Crystal	Space group	Case	Theory	Remark	Work function φ [eV]
IrIn5	I4/mcm, #140	(100) facet, 10.6 Å film	BEEF-vdW	-	4.2
MoPt5Cu4	P4/mmm, #123	(101) facet, 8.2 Å film	r2SCAN	-	4.9
SrLaGa2	P21/m, #11	(010) facet, 6.5 Å film	HSE06	-	2.9
Pd2AsSe	P21/c, #14	(001) facet, 8.5 Å film	PBEsol	-	5.0
TiNb2Mo3	Amm2, #38	(010) facet, 11.4 Å film	r2SCAN	-	4.6
Fe2O3	-	(100) film, about 10 Å thick	PBEsol	-	4.6
ZnSnO3	R3m	sheet, 2 layers	rev-vdW-DF2	doubtful	5.6
Sc2TeSe	P-6m2	(11-20) surface, 9.7 Å film	v2-sregTM	-	3.4
TaMn5Al4	P4/mmm, #123	(110) facet, 8.4 Å film	HSE06	doubtful	4.7
V2GaC	P63/mmc, #194	(11-20) facet, 4.4 Å film	HSE06	-	4.1
Ni5SnAs2	Immm, #71	(001) facet, 16.7 Å film	MS-PBEl	-	4.9
IrRhNi2Al4	R-3m, #166	(11-20) facet, 10.4 Å film	r2SCAN+rVV10	-	5.0
Ru4Ni	Immm, #71	(001) facet, 6.5 Å film	HISS	-	4.2
Ta7Mo	I4/mmm, #139	(100) facet, 11.5 Å film	PBEsol	-	4.8
MgPtPdAl	F-43m, #216	(110) facet, 8.7 Å film	HISS	-	4.5
PaO2	Fm-3m	(110) surface, 7.6 Å film	r2SCAN-L	-	2.2